C7H7ClO4 (P-1), at 2 GPa by rVV10 (remark: doubtful: two programs disagree under rVV10) => mean electron mass 6.30 m_e
ScGa₂AlN₄ (No. 6), sheared by +4.5% between the [100] and [010] axes by r²SCAN => mean electron mass 0.28 m_e
PbSnSe₂ (No. 38) by HSE06 => mean electron mass 0.21 m_e
MgAgAlSe3 (Cm), -1% uniaxial strain along [010] by MS0 => mean electron mass 0.19 m_e
CdAlInS2Te2 (C2) by r²SCAN => mean electron mass 0.21 m_e
CsLuTe₂ (No. 194) by PBEsol => mean electron mass 0.40 m_e
Cs₂NaMnH₆ (No. 164) by v2-sregTM => mean electron mass 1.66 m_e
normal spinel magnesium orthostannate by HSE06 => mean electron mass 0.31 m_e